* Pb$_3$CdSnS$_5$ [R3m], uniaxially strained by +0.5% along [0001]: r²SCAN mean atomic volume 25 Å3/atom
* TaSiGe [P4/nmm]: PET-OMAD-S (machine-learned potential) G$_{Hill}$ 91.05 GPa, polycrystalline Young's modulus (Hill) 229.5 GPa, stiffness matrix element C11 232.9 GPa, stiffness matrix element C12 130.9 GPa, stiffness matrix element C13 101.9 GPa, stiffness matrix element C33 302.0 GPa
* AgIn$_2$PS$_2$ [I-4m2]: MACE-MPA-0 (machine-learned potential) bulk modulus B 55 GPa
* InAl$_5$P$_6$ [R3]: GGA-PBEsol softest optical mode frequency at q = 0 (negative if unstable) 80.43 cm^-1, one-third of the trace of the high-frequency dielectric tensor 8.753, polarization-averaged long-wavelength refractive index 2.959, linear birefringence (e-ray index minus o-ray index) 0.062
* Ti$_3$InN$_2$ [P6$_3$/mmc]: GGA-PBEsol mean atomic volume 12 Å3/atom
* TiTa$_4$ [R-3m], -3.6% (0001) biaxial strain: r²SCAN mean atomic volume 17 Å3/atom
* MgHf$_3$N [Pm-3m]: GGA-PBEsol mean atomic volume 17 Å3/atom
* ordered LuTe$_{0.5}$S$_{0.5}$ [R3m]: HSE computed band-gap energy 0.0 eV